Simulation summary

MACE-MPA-0 (machine-learned potential) run on Si8Ge3C3Sn2 in P3m1 (remark: doubtful: it relaxed to a cell whose proportions differ from the given one's by over 8%) finished: bulk elastic modulus = 69 GPa
PBEsol run on InGaAl2O6 in R3, neutral indium antisite on the gallium site, vs. pure elements, 40 atoms/cell finished: formation enthalpy = 1.07 eV
r²SCAN run on KMgBi in P4/nmm, neutral Bi vacancy, 24-atom cell finished: average outward relaxation of the first-neighbor shell around the defect = -0.100 Å, maximum atomic displacement in the host lattice = 0.107 Å
r²SCAN+D3(BJ) run on GaAlNAs (11-20) surface in R3m, 7.1 Å thin film finished: calculated minimum direct energy gap = 0.713 eV
vdW-DF-cx run on Pt2Ni3 in C2/m (remark: doubtful: it includes the strain energy of another functional's geometry) finished: heat of formation = -0.05 eV atom⁻¹
PBEsol run on Ti5NiBSi2 in Amm2 finished: DOS near E_F (about ±0.4 eV) = 0.925 states/eV per atom, mixing enthalpy with respect to P-62m Ti6BSi2 and P-62m Ni6BSi2 = -1.464 meV per atom
PBE+D3(BJ) run on Sn4GeS5Se5 in P3m1, chlorine substitutional on sulfur (site 5 of 5), 20% Cl doping finished: cell length a = 3.724 Å, unit-cell parameter c = 29.50 Å, average bond length at the dopant site (3 nearest neighbors) = 2.833 Å, atomic volume change ΔΩ/Ω_0 = 1.585 %
PBE0@PBE run on Al3P2As in Imm2 finished: calculated band gap E_g = 2.77 eV